Simulation summary

| formula | space group | functional | result |
|---|---|---|---|
| Nb3Te4 | Pm-3m | PBEsol | density 7.62 g/cm³; states at Fermi level 1.09 per eV per atom |
| LiAl(CN2)2 | C2/m | r2SCAN | density 2.42 g/cm³; energy above competing phases 34 meV/atom; cohesive energy 5.56 eV/atom |